formula; space group; theory; result
MgV₅Ru₆; Immm; r2SCAN + SOC; "magnetocrystalline anisotropy constant 0.022 MJ/m³; magnetocrystalline energy 0.0044 meV per magnetic atom; total spin magnetisation (μ₀M_spin) 0.15 T"
CaFeAgP; P4/nmm; r2SCAN + SOC; "magnetocrystalline anisotropy constant 0.32 MJ/m³; magnetocrystalline energy 0.15 meV per magnetic atom"